Crystal  Case  Theory  Remark  Arrhenius activation energy E_a with the adsorbed state as initial state, T = 250 °C [eV]  lg(k/s⁻¹) for the reaction starting from the adsorbed state, 250 °C  log10 of the rate constant of the reverse reaction in s⁻¹ at 250 °C  log10 of the reaction probability per impingement at T = 250 °C
amorphous SiO2 with 4.1 OH per nm²  reaction O-H* + Ru(EtCp)(dmpd) → O-Ru(EtCp)* + Hdmpd (Ru(EtCp)(dmpd) = (2,4-dimethylpentadienyl)(ethylcyclopentadienyl)ruthenium) at a full inhibitor layer of (dimethylamino)trimethylsilane (bound by SiMe3(NMe2) + H* → SiC3H9* + C2H7N; 2.8 per nm²), less one molecule per cell,, 1.45 nm² cell, gas at 10 Pa  transition-state theory on HSE06-D3(BJ)//r2SCAN+rVV10  not checked against measurements; from a constrained structure, not a true saddle; one patch of a glass that a learned potential made; the slab has a lower form; the top may be a constrained point on the way into the layer; with estimated vibrations  1.96  -5.6  4.6  -17.2